Computed values

| formula | symmetry | method | volume per atom [Å³/atom] |
|---|---|---|---|
| Ag3Fr2I2Br3 | C2/m | HSE06 | 39.1 |
| intermetallic TaPd2Al | Cmmm | PBEsol | 14.9 |